formula & case & method & remark & initial-state Zn 1s binding-energy shift (relative to its element's mean in the defect-free film) [eV] & initial-state Zn 1s binding-energy shift (relative to the same atom without the defect) [eV] \\
\hline
amorphous Ga-Zn oxide (Ga:Zn = 1:5) & Zn atom (bonded to 5 O; 3.35 Å from the defect) at an O vacancy holding one H (charge -1; as H on metal; the missing O was bonded to 1 Ga and 2 Zn; nearest metals Zn at 1.8 Å, Zn at 2.1 Å, Zn at 2.7 Å, Zn at 2.7 Å and Ga at 2.9 Å) & DFT (r2SCAN) & not checked against measurements; a learned potential made the glass; metals trap two of the electrons, and in HSE06 such forms are almost never as stable as charge +1; without the cell's charged background, about 0.2 eV higher per unit of positive charge; with the core hole its sign may differ & -0.21 & 0.05 \\
low-density a-InGaZnO4 model with ρ = 5.53 g·cm⁻³ & Zn atom (bonded to 4 O; 2.80 Å from the defect) at an O vacancy holding two H (charge 0; as two H on metals; the missing O was bonded to 4 In; nearest metals In at 2.1 Å, In at 2.3 Å, In at 2.3 Å, In at 2.5 Å and Zn at 3.5 Å) & DFT (r2SCAN) & not checked against measurements; a learned potential made the glass; the structure isn't a minimum in HSE06; with the core hole its sign may differ & 0.14 & 0.12 \\
amorphous Ga-Zn-O with Ga:Zn = 5:1 & Zn atom (bonded to 4 O; to 5 O without the defect; 3.80 Å from the defect) at an O vacancy holding one H (charge +1; as H on metal; the missing O was bonded to 3 Ga; nearest metals Ga at 1.8 Å, Ga at 2.0 Å, Ga at 2.0 Å, Zn at 3.2 Å and Ga at 3.4 Å) & DFT (r2SCAN) & not checked against measurements; a learned potential made the glass; includes a lasting rearrangement of the glass; without the cell's charged background, about 0.2 eV higher per unit of positive charge; with the core hole its sign may differ & -0.62 & -0.73 \\
amorphous In-Zn-O with In:Zn = 5:1 & Zn atom (bonded to 4 O; 3.54 Å from the defect) at interstitial H (charge +1; as a hydroxyl; nearest metals Zn at 2.6 Å, In at 2.7 Å, Zn at 2.8 Å, In at 2.9 Å and In at 3.2 Å) & DFT (r2SCAN) & not checked against measurements; a learned potential made the glass; without the cell's charged background, about 0.2 eV higher per unit of positive charge; with the core hole its sign may differ & -0.06 & 0.02 \\
amorphous Ga-Zn-O with Ga:Zn = 1:2 & Zn atom (bonded to 4 O; 3.28 Å from the defect) at interstitial H (charge +1; as a hydroxyl; nearest metals Ga at 2.4 Å, Zn at 2.5 Å, Zn at 2.6 Å, Ga at 2.8 Å and Zn at 3.1 Å) & DFT (r2SCAN) & not checked against measurements; a learned potential made the glass; without the cell's charged background, about 0.2 eV higher per unit of positive charge; with the core hole its sign may differ & 0.06 & 0.01 \\
amorphous In-Ga-Zn oxide (In:Ga:Zn = 1:1:2) & Zn atom (bonded to 3 O; to 4 O without the defect; 2.57 Å from the defect) at an O vacancy holding two H (charge 0; as two H on metals; the missing O was bonded to 1 In and 3 Zn; nearest metals Zn at 1.8 Å, In at 2.1 Å, Zn at 2.1 Å, Zn at 2.6 Å and Zn at 3.5 Å) & DFT (r2SCAN) & not checked against measurements; a learned potential made the glass; with the core hole its sign may differ & 0.80 & 0.70 \\
amorphous In-Ga-Zn oxide (In:Ga:Zn = 1:3:2) & Zn atom (bonded to 4 O; to 5 O without the defect; 2.92 Å from the defect) at interstitial H (charge -1; as H on metal; nearest metals Ga at 1.6 Å, Ga at 2.4 Å, Zn at 2.4 Å, Ga at 2.8 Å and Zn at 2.9 Å) & DFT (r2SCAN) & not checked against measurements; a learned potential made the glass; usually not the lowest form at this charge; includes a lasting rearrangement of the glass; without the cell's charged background, about 0.2 eV higher per unit of positive charge; with the core hole its sign may differ & 0.02 & 0.54 \\
amorphous In-Zn-O with In:Zn = 1:3 & Zn atom (bonded to 5 O; 3.66 Å from the defect) at interstitial H (charge -1; as H on metal; nearest metals Zn at 1.6 Å, Zn at 1.8 Å, In at 2.2 Å, Zn at 2.6 Å and Zn at 3.4 Å) & DFT (r2SCAN) & not checked against measurements; a learned potential made the glass; usually not the lowest form at this charge; includes a lasting rearrangement of the glass; without the cell's charged background, about 0.2 eV higher per unit of positive charge; with the core hole its sign may differ & -0.07 & 0.01 \\
amorphous indium gallium zinc oxide with an atomic ratio of In:Ga:Zn = 1:3:6 & Zn atom (bonded to 4 O; 2.92 Å from the defect) at an O vacancy (charge +2; the missing O was bonded to 1 In and 2 Zn; nearest metals In at 2.3 Å, Zn at 2.6 Å, Zn at 2.9 Å, Zn at 2.9 Å and Zn at 3.1 Å) & DFT (r2SCAN) & not checked against measurements; a learned potential made the glass; without the cell's charged background, about 0.2 eV higher per unit of positive charge; with the core hole its sign may differ & 0.03 & 0.16 \\
amorphous indium gallium zinc oxide with an atomic ratio of In:Ga:Zn = 3:1:1 & Zn atom (bonded to 4 O; 2.78 Å from the defect) at interstitial H (charge +1; as a hydroxyl; nearest metals Ga at 2.4 Å, Zn at 2.7 Å, Zn at 2.8 Å, Zn at 2.9 Å and Ga at 3.0 Å) & DFT (r2SCAN) & not checked against measurements; a learned potential made the glass; without the cell's charged background, about 0.2 eV higher per unit of positive charge; with the core hole its sign may differ & -0.06 & 0.11 \\
amorphous In-Zn-O with In:Zn = 1:2 & Zn atom (neighbours O at 1.92, 1.96 and 2.06 Å; H at 1.63 Å; nearest metal Zn at 2.91 Å; 1.63 Å from the defect) at interstitial H (charge -1; as H on metal; nearest metals Zn at 1.6 Å, Zn at 1.8 Å, Zn at 2.3 Å, Zn at 3.1 Å and In at 3.3 Å) & DFT (r2SCAN) & not checked against measurements; a learned potential made the glass; usually not the lowest form at this charge; includes a lasting rearrangement of the glass; without the cell's charged background, about 0.2 eV higher per unit of positive charge; with the core hole its sign may differ & 0.26 & 0.13 \\
amorphous In-Zn oxide (In:Zn = 1:5) & Zn atom (bonded to 4 O; 3.32 Å from the defect) at an O vacancy holding one H (charge +1; as H on metal; the missing O was bonded to 1 In and 4 Zn; nearest metals Zn at 1.8 Å, Zn at 2.2 Å, In at 2.2 Å, Zn at 2.6 Å and Zn at 2.7 Å) & DFT (r2SCAN) & not checked against measurements; a learned potential made the glass; without the cell's charged background, about 0.2 eV higher per unit of positive charge; with the core hole its sign may differ & -0.10 & -0.12 \\